Calculations on a C atom (in C8H25N4Sn; bonded to 3 H and N; one of 8 alike) of reacted Sn(NMe2)4 (turned into C8H25N4Sn (with H from the slab, on Hf and O)) on HfO2(001) (monoclinic, hydroxylated, bridging OH at 7.6 nm⁻²) (coverage 0.95 per nm²) with r²SCAN ΔSCF on r²SCAN+rVV10 geometries (remark: its lab check passed, but had no case like this; other products may be lower) yield a binding energy E_b of the carbon 1s level with respect to the vacuum level of the surface without adsorbates (calibrated to one measured line) of 290.92 eV.